First-principles data

Calculations on ScInN2 (space group R-3m) with PET-OMAD-S (machine-learned potential) yield a G_H of 102.8 GPa, an E_Hill of 258.6 GPa, a c11 of 353.4 GPa, a c12 of 110.0 GPa, a c13 of 87.66 GPa and a c33 of 328.9 GPa.

With MACE-MPA-0 (machine-learned potential), we obtain for Co7Ag (space group Fm-3m) a G_H of 87.82 GPa, an E_Hill of 226.8 GPa, a c11 of 252.8 GPa, a c12 of 145.4 GPa, a c44 of 122.1 GPa and a ν_VRH of 0.291.

With SevenNet-0 (machine-learned potential), we obtain for MgZrAuAg (space group F-43m) a G_H of 19.12 GPa, an E_Hill of 54.07 GPa, a c11 of 118.4 GPa, a c12 of 98.04 GPa, a c44 of 29.11 GPa and a ν_VRH of 0.414.

Calculations on RbScSe2 (space group R-3m) with PET-OMAD-S (machine-learned potential) yield a G_H of 24.98 GPa, an E_Hill of 62.57 GPa, a c11 of 75.31 GPa, a c12 of 23.00 GPa, a c13 of 25.22 GPa and a c33 of 82.13 GPa.

Calculations on Nd6IrO12 (space group R-3) with SevenNet-0 (machine-learned potential) yield a G_H of 45.96 GPa, an E_Hill of 121.8 GPa, a c11 of 181.7 GPa, a c12 of 94.90 GPa, a c13 of 79.33 GPa and a c33 of 172.3 GPa.

Calculations on CsK3S2 (space group P-4m2) with MACE-MPA-0 (machine-learned potential) yield a G_H of 7.44 GPa, an E_Hill of 19.45 GPa, a c11 of 26.60 GPa, a c12 of 14.53 GPa, a c13 of 8.79 GPa and a c33 of 33.20 GPa.

Calculations on Cd2GeO4 (cadmium orthogermanate) (space group I-42m) with MACE-MPA-0 (machine-learned potential) yield a G_H of 18.37 GPa, an E_Hill of 50.10 GPa, a c11 of 102.0 GPa, a c12 of 61.32 GPa, a c13 of 56.04 GPa and a c33 of 55.03 GPa.

With PET-OMat-S (machine-learned potential), we obtain for TaNbGe (space group I4mm) a G_H of 81.89 GPa, an E_Hill of 212.2 GPa, a c11 of 257.1 GPa, a c12 of 137.8 GPa, a c13 of 106.7 GPa and a c33 of 345.9 GPa.

With PET-OMAD-S (machine-learned potential), we obtain for Mg2CuInSe4 (space group I-42m) a G_H of 16.20 GPa, an E_Hill of 44.06 GPa, a c11 of 64.67 GPa, a c12 of 46.61 GPa, a c13 of 46.33 GPa and a c33 of 65.42 GPa.

With PBEsol, we obtain for Al2NP (space group P-4m2) a G_H of 58.61 GPa, an E_Hill of 151.9 GPa, a c11 of 195.3 GPa, a c12 of 80.05 GPa, a c13 of 102.4 GPa and a c33 of 158.9 GPa.

Calculations on As2SSe2 (space group R-3m) with rVV10 yield a G_H of 26.34 GPa, an E_Hill of 65.63 GPa, a c11 of 113.8 GPa, a c12 of 26.78 GPa and a c13 of 23.82 GPa.

Calculations on MgSc2Se (space group R-3m) with MACE-MPA-0 (machine-learned potential) yield a G_H of 26.30 GPa, an E_Hill of 67.58 GPa, a c11 of 84.08 GPa, a c12 of 25.01 GPa, a c13 of 40.11 GPa and a c33 of 98.60 GPa.

Calculations on TiCoAl2 (space group P4/mmm) with EAM (force field) yield a G_H of 41.93 GPa, an E_Hill of 111.6 GPa, a c11 of 144.4 GPa, a c12 of 102.2 GPa, a c13 of 89.12 GPa and a c33 of 139.7 GPa.

With PET-OMAD-S (machine-learned potential), we obtain for CuGa3As2Se2 (space group P-4m2) a G_H of 30.98 GPa, an E_Hill of 80.14 GPa, a c11 of 114.2 GPa, a c12 of 29.25 GPa, a c13 of 51.72 GPa and a c33 of 88.48 GPa.

Calculations on CuGa2Te4 (space group P-42m) with PET-OMat-S (machine-learned potential) yield a G_H of 13.82 GPa, an E_Hill of 36.08 GPa, a c11 of 43.24 GPa, a c12 of 26.91 GPa, a c13 of 23.86 GPa and a c33 of 42.65 GPa.

Calculations on Cs4SSe (space group P4/mmm) with PET-OMat-S (machine-learned potential) yield a G_H of 5.74 GPa, an E_Hill of 14.99 GPa, a c11 of 19.32 GPa, a c12 of 11.44 GPa, a c13 of 7.58 GPa and a c33 of 24.47 GPa.

Calculations on ZrPdGeSi (space group Pmn21) with PET-MAD-S 1.6 (machine-learned potential) yield a G_H of 48.19 GPa, an E_Hill of 128.8 GPa, a ν_VRH of 0.337, a v_L (polycrystal) of 5.073 km/s, a transverse elastic wave velocity in the polycrystal of 2.519 km/s and a Θ_D (elastic) of 331.9 K.

With r2SCAN, we obtain for CdSnAs2 (cadmium tin arsenide) (space group P-4m2) a G_H of 24.95 GPa, an E_Hill of 65.10 GPa, a c11 of 92.98 GPa, a c12 of 27.69 GPa, a c13 of 44.49 GPa and a c33 of 80.48 GPa. Measurements on CdSnAs2 (I-42d) find a Young's modulus of 75 GPa.

With PET-MAD-S 1.6 (machine-learned potential), we obtain for MgTa3C (space group Pm-3m) a G_H of 76.36 GPa, an E_Hill of 202.3 GPa, a c11 of 328.7 GPa, a c12 of 124.5 GPa, a c44 of 62.77 GPa and a ν_VRH of 0.325.

Calculations on half-Heusler TiPdSn with PBEsol yield a G_H of 52.77 GPa, an E_Hill of 139.9 GPa, a c11 of 188.7 GPa, a c12 of 106.1 GPa and a c44 of 62.16 GPa.

Calculations on WTiN (space group C2/m) with SevenNet-0 (machine-learned potential) (remark: doubtful: the cell is unstable against strain in DFT) yield a G_H of 83.75 GPa, an E_Hill of 228.8 GPa, a ν_VRH of 0.366, a v_L (polycrystal) of 5.962 km/s, a transverse elastic wave velocity in the polycrystal of 2.741 km/s and a Θ_D (elastic) of 399.4 K.

Calculations on Ti2WAl9 (space group Fmmm) with EAM (force field) (remark: doubtful: it relaxed to a cell whose proportions differ from the given one's by over 8%) yield a G_H of 25.76 GPa, an E_Hill of 69.49 GPa, a ν_VRH of 0.349, a v_L (polycrystal) of 5.081 km/s, a transverse elastic wave velocity in the polycrystal of 2.448 km/s and a Θ_D (elastic) of 319.8 K.

With MACE-MPA-0 (machine-learned potential), we obtain for Ca2IrH5 (space group I4mm) a G_H of 37.89 GPa, an E_Hill of 92.68 GPa, a c11 of 96.31 GPa, a c12 of 31.01 GPa, a c13 of 33.05 GPa and a c33 of 117.1 GPa.

Calculations on HfTi2Ru3 (space group P4/mmm) with PET-OMAD-S (machine-learned potential) yield a G_H of 98.32 GPa, an E_Hill of 253.8 GPa, a c11 of 382.5 GPa, a c12 of 104.0 GPa, a c13 of 114.3 GPa and a c33 of 386.6 GPa.